r2SCAN gives CFe2LaSi2Y (Cm) (-1.2% uniaxial strain parallel to [010]) a longest distance from C to its first shell of neighbours of 1.784 Å and a mean transverse strain of 0.458 %. r2SCAN predicts that L10 MnRh (P4/mmm) (at the lattice parameters of VRh) has a calculated band gap of 0.00 eV. LDA gives RbMnBi (P4/nmm) (remark: not the ground state) a volume of 31.2 Å³ per atom. r2SCAN predicts that Au12FeIn3 (P4/mmm) has a density of states within about 0.4 eV of the Fermi level of 0.410 states/eV per atom, a spin polarisation near the Fermi level of -24.83 % and a largest spin moment on one atom of 3.328 μB. HSE06 predicts that CoHfMnSn (F-43m) has a volume of 14.8 Å³ per atom. PBEsol gives Ge3SeTe2 (I4/mmm) (remark: without LO-TO splitting) a highest zone-center phonon frequency of 125 cm⁻¹. RPA@r2SCAN predicts that BrITeZr (R3m) has a formation energy of -0.73 eV per atom. TASK gives Cd2SSe3Zn2 (P3m1) a hole mass (harmonic mean over directions) of 0.460 m_e. PBEsol predicts that InPPd2Zr2 (I-42d) (+2.25% equibiaxial strain in (100)) has a median energy of the optical transitions of 2.332 eV, an energy relative to the unstrained cell of 10.88 meV/atom and a mean in-plane stress, positive in tension of 3.974 GPa. LDA predicts that dry ice (CO2) has a formation energy of -1.38 eV per atom. WC gives BiInSc (P4/nmm) (at the lattice parameters of MgScBi) a density of states within about 0.2 eV of the Fermi level of 0.889 states/eV per atom. mBEEF gives Co3Al2Si (P4/mmm) (spins alternating (100) planes) (remark: doubtful: it includes the strain energy of another functional's geometry) an energy relative to the ferromagnetic start of 26.80 meV per Co atom. rMS-RPBEl predicts that Sn3CuPd2 (R-3c) has a calculated band gap of 0.00 eV. r2SCAN predicts that RuCo3 (P-6m2) (remark: doubtful) has a volume of 11.6 Å³ per atom. r2SCAN+SOC predicts that gamma-InSe (R3m) (remark: doubtful: it includes the strain energy of another functional's geometry) has a formation energy of -0.68 eV per atom. Experiment gives InSe (R3m) a formation enthalpy of -118 kJ/mol (rhombohedral, 298 K). LDA predicts that AuCsS2 (Cmcm) (remark: doubtful: it includes the strain energy of another functional's geometry) has a formation energy of -0.64 eV per atom.